Computed values

Compound; Case; Method; Remark; Calculated minimum direct band gap [eV]
NiO2; sheet; HSE06+D3; -; 3.225
SnGeTe2; nanosheet, two monolayers in the same orientation, tin above tellurium; r2SCAN+rVV10; doubtful: the gap is so narrow that the bands may be crossed or inverted; 0.758